First-principles data

With transition-state theory on HSE06-D3(BJ)//r²SCAN+rVV10, we obtain for the reaction benzotriazole → C6H4N3* + H* (by N-H scission, opening one of the surface's Si-O bonds) on amorphous SiO2 with 4.1×10¹⁴ OH/cm² (cell footprint 1.45 nm², gas pressure set to 10 Pa) (remark: r2SCAN+rVV10 missed its lab check on sticking probabilities; one patch of a glass that a learned potential made; the product can fall back, so it assumes a further step that takes 1 s; the slab has a lower form; with estimated vibrations) a log10 of the net rate per site in s⁻¹ at 150 °C, ignoring competing reactions of -12.4, a log10 of the net rate per site in s⁻¹ at 250 °C, ignoring competing reactions of -10.6, a log10 of the net rate per site in s⁻¹ at 350 °C, ignoring competing reactions of -11.2 and a log10 of the net rate per site in s⁻¹ at 450 °C, ignoring competing reactions of -11.7.
With DFT (r2SCAN), we obtain for a freestanding (0001) thin film (t = 0.88 nm) of hexagonal niobium disilicide (P6_222) (thickness 4 ML, temperature 300 K, current direction [11-20]) (remark: not checked against measurements) a Sharvin conductance per unit width of 7.07 G₀/nm, a ballistic Landauer conductance per cross-sectional area G/A of 0.623 ×10¹⁵ S/m², a conductance per unit cross section relative to bulk in the ballistic limit of 1.74 and a (σ/τ)/(σ/τ)_bulk at equal constant τ of 1.49.
Calculations on Si(100)-(2×1) with one F on each dimer atom and adsorbed SiH2I2 (coverage 0.85 per nm², reacted: split into SiH2FI (with F from the surface, unbound) and I (on Si), 1 I-Si bond opened) with rev-vdW-DF2//r²SCAN+rVV10 (remark: not checked against measurements; other products may be lower) yield a ΔE_ads, reactive, from the gas phase (exothermic < 0) of -0.78 eV.
With HSE06 on r²SCAN geometries, we obtain for an O atom (bonded to 1 In, 1 Ga and 1 Zn; to 2 In, 1 Ga and 1 Zn without the defect; 3.79 Å from the defect) at interstitial H (charge +1; as a hydroxyl; nearest metals Zn at 2.5 Å, Ga at 2.5 Å, In at 2.6 Å, Zn at 2.6 Å and In at 2.9 Å) in amorphous form of InGaZnO4 (remark: such values missed their lab check; a learned potential made the glass; includes a lasting rearrangement of the glass) a ¹⁷O quadrupolar coupling constant C_Q of -2.64 MHz.
With DFT (r2SCAN), we obtain for polar orthorhombic (Pca21) ZrO2 with Al on 6.25% of the cation sites and compensating vacancies on 1.56% of the O sites (clamped to the polar phase's (001) plane at +3% biaxial strain, in its own lowest orientation, one quasi-random Zr30Al2O63 cell) (remark: not checked against measurements) an energy with respect to the monoclinic-phase film of 76.5 meV per formula unit.
Calculations on the Ir_{Hf} defect in baddeleyite-type hafnium oxide (μ_tot(q = -4) = 1 μB, μ_tot(q = -5) = 0 μB, q = -4 in a metastable atomic configuration) with HISS (remark: it has rearranged away from the named sites; one charge is never the lowest (negative U); an unsure charge correction; such values missed their lab check) yield a reorganization energy in charge state -4, from the optimized geometry of charge state -5 of 1.17 eV, a mean number of phonons emitted (Huang–Rhys factor) on relaxing in charge state -4 from the charge -5 geometry of 38, an effective phonon frequency ħΩ for charge state -4 in the -4/-5 configuration coordinate diagram of 25 meV, a reorganization energy in charge state -5, from the optimized geometry of charge state -4 of 1.13 eV, a mean number of phonons emitted (Huang–Rhys factor) on relaxing in charge state -5 from the charge -4 geometry of 38 and an effective phonon frequency ħΩ for charge state -5 in the -4/-5 configuration coordinate diagram of 25 meV.
With HSE06 (partly with r²SCAN force constants) + T-matrix and Boltzmann transport, we obtain for Sr on Si's site in 3C-SiC (F-43m) (charge +2, 2 unpaired electrons, no free-carrier scattering, 1e20 defects/cm³) (remark: the same calculation in r2SCAN missed its lab check on dopants that give free carriers; leaves out scattering by the defect's spin or reorientation; from a small supercell, whose images affect the defect strongly) an average phonon-defect scattering rate at 2 THz due to the mass difference only of 0.35 ns⁻¹, an average phonon-defect scattering rate at 3 THz due to the mass difference only of 2.4 ns⁻¹, an average phonon-defect scattering rate at 4 THz due to the mass difference only of 13 ns⁻¹, an average phonon-defect scattering rate at 6 THz due to the mass difference only of 250 ns⁻¹, an average phonon-defect scattering rate at 8 THz due to the mass difference only of 100 ns⁻¹ and an average phonon-defect scattering rate at 12 THz due to the mass difference only of 55 ns⁻¹.
With DFT (PBEsol), we obtain for the band of the rock of PH2 bonded to Ge (one mode per cell) at the reacting site after the step PH3(g) → PH2* + H* (at two bonded surface atoms (bare Ge and bare Ge)) on (110)-oriented germanium with hydrogen surface termination outside the reaction site (cell area 1.4 nm²) (remark: not checked against measurements; the product may have lower forms) an infrared band strength per cell for out-of-plane polarisation of 0.0 km/mol.
Calculations on the conversion of S(O)2(OH)(OOH) and SiH2(SiH3)2 to H2SO4 and SiH2(SiH3)(OSiH3) in an aqueous medium (1 M in pure H2O, no dissociation, no explicit solvent waters) with r²SCAN-D4/SMD//B3LYP-D4 (remark: checked against only a few measurements) yield a Δ_rG(25 °C) of -491.1 kJ mol⁻¹.
With hybrid DFT (HSE06), we obtain for the Fe_{i} defect in zinc-blende Si0.5Ge0.5 (an ordered alloy, charge +1, spin 3/2, about C3v symmetry, nucleus: Si with 4 Ge at 2.40 Å, 4.58 Å from the atom with the most spin, mean of 6 alike) a site spin magnetisation (Voronoi-cell integration) of 0.004 electrons and a local p-channel spin population (PAW-sphere projection) of 0.001 electrons.
Calculations on the elementary step CH2NH* + * → CH2N* + H* on Co(0001) with rev-vdW-DF2 yield a N–H distance in the transition state, breaking bond of 1.41 Å, a magnitude of the imaginary vibrational wavenumber at the saddle point, slab kept rigid of 1061 cm⁻¹, a q_Bader(ads) at the TS of -0.56 e and a zero-point energy contribution to the forward activation barrier of -0.14 eV.
With harmonic transition-state theory on r²SCAN+rVV10//rev-vdW-DF2, we obtain for the reaction Co(tmeda)Cl* + Al(CH3)3Cl* → Co(tmeda)(CH3)Cl* + Al(CH3)2Cl* on Al/Co-terminated CoAl(110) (tmeda: tetramethylethylenediamine) (remark: the same calculation in rev-vdW-DF2 missed its lab check on barriers; the energy of spin polarization is rev-vdW-DF2's; may be too high, as its change with spin is borrowed; a lower minimum lies just before the saddle; only an estimate, as no saddle converged; the slab's lower magnetic state isn't used) a common logarithm of the rate constant of the forward reaction in s⁻¹ per site, at 200 °C and unit coverages of 5.1, a common logarithm of the rate constant of the forward reaction in s⁻¹ per site, at 300 °C and unit coverages of 6.1 and a common logarithm of the rate constant of the forward reaction in s⁻¹ per site, at 400 °C and unit coverages of 6.8.
Calculations on interstitial O at the Σ11 (113)[1-10] symmetric tilt grain boundary in fluorite NiSi2 (one solute atom per 0.72 nm²) with DFT (PBEsol) (remark: not checked against measurements) yield a lowest segregation energy relative to an interstitial site in bulk NiSi2 (negative = favored) of -1.64 eV.
Calculations on dissociative electron attachment to gas-phase Mo(O)H2 yielding O⁻ and MoH2 with ωB97M-V//ωB97X-D3(BJ) (remark: not checked against measurements) yield a thermochemical onset at 0 K of 4.87 eV.
With DFT (r2SCAN), we obtain for an O vacancy in a sandwich of monoclinic HfO2(001) between TaN(001) electrodes (distance to the outermost electrode plane 7.6 Å, interface 1, in HfO2 (monoclinic), coordination 3 Hf, sheet density 7.5×10¹³ cm⁻²) (remark: one site in one model; unstable Bader basins) a change in the electrode's Bader electron count caused by the defect of 0.00.
With DFT-LDA, we obtain for monoclinic P21/c ZrO2 with 12.5% cation-site Tm doping and 3.12% of O sites vacant for charge compensation (zero stress, one Zr28Tm4O62 special quasirandom structure (SQS)) (remark: not checked against measurements) a shortest lattice parameter of the pseudocubic cell of 5.150 Å, an intermediate pseudocubic lattice parameter of 5.168 Å and a max(a_pc, b_pc, c_pc) of 5.298 Å.